Compound; Case; Functional; Remark; Result
tin cluster (n = 6) on a bare TaC(100) substrate; most favorable stacked or standing-up configuration; r2SCAN+rVV10; -; "shortest Sn-Sn distance in the cluster 2.86 angstrom; shortest distance to a surface C atom 2.29 angstrom; net Bader charge of the cluster 0.60 e; cluster net spin magnetic moment from Hirshfeld analysis 0.0 Bohr magnetons; metal–support adhesion energy of the whole cluster, with the free cluster held in its adsorbed shape (positive if bound) 10.17 eV"
Sn 4-atom cluster supported on TiN(111) with a complete O layer occupying the next layer of N sites; most favorable lying-down configuration; r2SCAN+rVV10; an idealized termination; "shortest Sn-Sn distance in the cluster 3.00 angstrom; shortest distance to a surface O atom 2.20 angstrom; net Bader charge of the cluster 1.67 e; cluster net spin magnetic moment from Hirshfeld analysis 0.0 Bohr magnetons; metal–support adhesion energy of the whole cluster, with the free cluster held in its adsorbed shape (positive if bound) 3.12 eV"
a 3-atom Sn cluster on monolayer h-BN; lowest flat-lying form; r2SCAN+rVV10; -; "shortest Sn-Sn distance in the cluster 2.83 angstrom; shortest distance to a surface N atom 3.61 angstrom; net Bader charge of the cluster 0.07 e; cluster net spin magnetic moment from Hirshfeld analysis 1.8 Bohr magnetons; metal–support adhesion energy of the whole cluster, with the free cluster held in its adsorbed shape (positive if bound) 0.47 eV"